## HgZn5Te6 (space group Cm), (010) surface, 19.5 Å film
SevenNet-0 (machine-learned potential) results
surface formation energy: 0.21 J m-2

## Cu3InO2(0001) surface (space group R-3m, #166), 13.0 Å film
MACE-MPA-0 (machine-learned potential) results
surface formation energy: 0.06 J m-2

## Al3As3Ga2P2(11-20) surface (space group R3m, #160), 7.9 Å film
PBE results
remark: doubtful: it includes the strain energy of another functional's geometry
surface formation energy: 0.70 J m-2

## zinc-blende FeN (space group F-43m), (110) surface, 5.9 Å film
LDA results
remark: doubtful
surface formation energy: 1.94 J m-2

## zinc-blende HgTe(110) surface, 4.7 Å film
PBE results
surface formation energy: 0.08 J m-2

## AgHg2InY4(11-20) surface (space group R-3m, #166), 10.3 Å film
r2SCAN results
surface formation energy: 1.00 J m-2

## Al2LiNaSe4(010) surface (space group C222_1, #20), 9.6 Å film
r2SCAN+rVV10 results
remark: doubtful: it includes the strain energy of another functional's geometry
surface formation energy: 1.12 J m-2

## InN4Sc2Y(100) surface (space group I4/mmm, #139), 9.3 Å film
RPBE results
remark: doubtful: it includes the strain energy of another functional's geometry
surface formation energy: 0.73 J m-2

## wurtzite CuCl (space group P63mc), (10-10) surface, 6.6 Å film
LDA+U results
remark: doubtful: it includes the strain energy of another functional's geometry
surface formation energy: 0.24 J m-2

## Ta2Ti(0001) surface (space group P-3m1, #164), 14.1 Å film
PBE results
remark: doubtful: it includes the strain energy of another functional's geometry
surface formation energy: 2.71 J m-2

## MgN2Si(11-20) surface (space group R-3m, #166), 5.7 Å film
PBE results
remark: doubtful: it includes the strain energy of another functional's geometry
surface formation energy: 1.69 J m-2

## gamma-O7Si2Y2(010) surface (space group P2_1/c, #14), 10.8 Å film
PET-OMAD-S (machine-learned potential) results
surface formation energy: 1.06 J m-2

## BaS3Se(100) surface (space group P2_1/m, #11), 21.7 Å film
PBEsol results
surface formation energy: 0.32 J m-2

## Pt2Mo-type Ni2V(001) surface, 11.4 Å film
PBEsol results
remark: doubtful: it includes the strain energy of another functional's geometry
surface formation energy: 3.02 J m-2

## Hg2Mg(100) surface (space group I4/mmm, #139), 9.5 Å film
PBE results
remark: doubtful: it includes the strain energy of another functional's geometry
surface formation energy: 0.45 J m-2

## AgAl2NiRu(110) surface (space group I4mm, #107), 6.3 Å film
PET-OMat-S (machine-learned potential) results
surface formation energy: 1.64 J m-2

## NiPd(10-10) surface (space group R-3m, #166), 5.4 Å film
LDA results
remark: doubtful: it includes the strain energy of another functional's geometry
surface formation energy: 2.49 J m-2

## α-cristobalite O2Si(100) surface, 7.4 Å film
MACE-MPA-0 (machine-learned potential) results
surface formation energy: 0.52 J m-2
lab value: O2Si (phase not stated): mean surface energy = 0.287 J/m² (surface free energy in vacuo)

## CrN5Nb4(001) surface (space group I4/mmm, #139), 11.0 Å film
r2SCAN results
remark: not the ground state; doubtful: it includes the strain energy of another functional's geometry
surface formation energy: 1.14 J m-2

## rock-salt AgCl(001) surface (space group Fm-3m, #225), 16.3 Å film
PBEsol results
surface formation energy: 0.20 J m-2

## LiPt (space group P-6m2), (11-20) surface, 8.3 Å film
LDA results
surface formation energy: 2.06 J m-2

## Sb2Te3 (space group Immm), (010) surface, 12.5 Å film
LDA results
remark: doubtful: it includes the strain energy of another functional's geometry
surface formation energy: 0.37 J m-2

## B2FeNi(100) surface (space group Pmn2_1, #31), 4.6 Å film
PBEsol results
remark: doubtful
surface formation energy: 3.35 J m-2

## CuPt-type AsGa2Sb(11-20) surface, 4.2 Å film
PBEsol results
surface formation energy: 0.48 J m-2